Calculated properties

tetragonal CoNi2Cu2Al5(110) surface (P4mm), 4.1 Å thick layer by PBEsol => magnetic moment 0.01 μB per atom
rutile VO2 (P42/mnm), (100) surface, 4.5 Å film by PBEsol => magnetic moment 0.33 μB per atom
triclinic CuV2O6 (P-1) by MVS => magnetic moment 0.11 μB per atom
tetragonal YTiGe(100) surface (I4/mmm), 4.0 Å thick layer by HSE12 => magnetic moment 0.67 μB per atom
tetragonal Ti2Co(100) surface (I4/mmm), 11.8 Å thick layer by HSE06 => magnetic moment 0.32 μB per atom
Zr2Ge, thin (100)-oriented layer, ~10 Å thick, outermost Zr replaced by Ti by r2SCAN => magnetic moment 0.30 μB per atom
tetragonal Cs4RuO4(001) surface (I4/m), 11.8 Å thick layer by r²SCAN+D3(BJ)-ATM (remark: not the ground state) => magnetic moment 0.22 μB per atom
tetragonal YMnGe(001) surface (P4/nmm), 14.3 Å thick layer by PBEsol => magnetic moment 0.66 μB per atom
MnHfSb2 (P-3m1), (10-10) surface, 13.7 Å film by HSE12 => magnetic moment 1.11 μB per atom
hexagonal CoPd (P-6m2) by PBEsol => magnetic moment 1.08 μB per atom; vs experimental value: CoPd (Fm-3m): saturation moment per atom 1.16 μB (extrapolated to 0 K and infinite field, magnetic induction)
hexagonal BaFe2H6 (P6/mmm) by HISS => magnetic moment 0.62 μB per atom
monoclinic FePdNi4(110) surface (C2/m), 6.4 Å thick layer by PBEsol+SOC => magnetic moment 0.99 μB per atom
tetragonal MnAuAg(110) surface (I4mm), 7.1 Å thick layer by r2SCAN => magnetic moment 1.53 μB per atom
ZrTiI5Br (Cm) by LDA (remark: doubtful: the k-mesh, or the interpolation on it, may be too coarse) => magnetic moment 0.09 μB per atom
RhPt2Ni5 (I4/mmm) by PBEsol => magnetic moment 0.50 μB per atom
Co3Ni (P63/mmc), (0001) surface, 7.9 Å film by LDA => magnetic moment 1.37 μB per atom
TaWO4, thin (100)-oriented layer, ~8 Å slab cut parallel to {001} of the tetragonal parent structure, with Ru occupying the outermost Ta sites by HSE06 => magnetic moment 0.00 μB per atom
tetragonal PtNi8(100) surface (I4/mmm), 7.5 Å thick layer by HSE06 (remark: doubtful: the cells may be in different spin or electronic states, so their differences needn't come from the stated change) => magnetic moment 0.83 μB per atom
Ir2InO6 (P-31m) by HSE06 (remark: doubtful: the cell's symmetry or starting geometry may have kept it from a lower structure) => magnetic moment 0.33 μB per atom
rhombohedral La3YNi14 (R3m) by r2SCAN => magnetic moment 0.16 μB per atom
tetragonal Mn3B2 (P4/mbm) by AM05 => magnetic moment 0.72 μB per atom
tetragonal CrNiN2(110) surface (I-42d), 4.5 Å thick layer by r2SCAN (remark: doubtful) => magnetic moment 0.08 μB per atom
Cr2O3, thin (010)-oriented layer, ~8 Å thick, outermost Cr replaced by Mn by r2SCAN => magnetic moment 1.40 μB per atom
trigonal CoPtCu4(10-10) surface (P-3m1), 4.5 Å thick layer by HSE12s => magnetic moment 0.32 μB per atom